Compound & System & Functional & Remark & Isotropic hyperfine constant A$_{iso}$ of ¹¹⁵In [MHz] & Smallest-magnitude eigenvalue of the In-115 hyperfine matrix [MHz] & A$_{mid}$(¹¹⁵In) (hyperfine principal value of intermediate magnitude) [MHz] & Largest-magnitude principal value of the ¹¹⁵In hyperfine tensor [MHz] \\
\hline
amorphous InGaZnO4 (cooled at 270 K/ps) & In atom (neighbours O at 2.09, 2.16, 2.21, 2.24 and 2.25 Å; H at 1.97 Å; nearest metal In at 3.19 Å; 1.97 Å from the defect) at an O vacancy with one H 3.7 Å away (charge 0; as H on metal; the missing O was bonded to 2 In and 1 Ga; the metals nearest to the vacant site are In at 2.0 Å, Zn at 2.2 Å, Zn at 2.6 Å, Zn at 2.7 Å and Ga at 2.9 Å) & LAK on r2SCAN geometries & not checked against measurements; a learned potential made the glass; it may ionize in a larger cell; the isotropic part lacks core polarization & 42.4 & 36.8 & 37.8 & 52.5 \\